{"formula": "ZrCu5", "sg": "F-43m", "xc": "DFT-PBEsol", "enthalpy of formation [eV atom⁻¹]": -0.1}
{"formula": "V5S8", "sg": "C2/m", "xc": "DFT (r2SCAN)", "remark": "without scattering by spins", "κL along a at 300 K (BTE, r2SCAN) [W m-1 K-1]": 5.09, "phonon thermal conductivity along b at 300 K from r²SCAN Boltzmann transport calculations [W m-1 K-1]": 7.12, "lattice thermal conductivity κL in the c direction at 300 K from the phonon BTE with the r2SCAN functional [W m-1 K-1]": 6.03, "isotope-pure κph at T = 300 K, averaged over directions (BTE, r2SCAN) [W m-1 K-1]": 6.65, "largest eigenvalue of κ_lat (r2SCAN, phonon BTE, T = 300 K) [W m-1 K-1]": 7.72}